| Compound | Symmetry | Functional | Remark | Result |
|---|---|---|---|---|
| TiAsTe | Immm | r²SCAN | without LO-TO splitting | ω_max(Γ) 294 cm^-1 |
| Ca2V2O7 | C2/m, #12 | r²SCAN | - | average vibrational frequency of the calcium atoms 212 cm^-1; average vibrational frequency of the vanadium atoms 418 cm^-1; average vibrational frequency of the oxygen atoms 423 cm^-1 |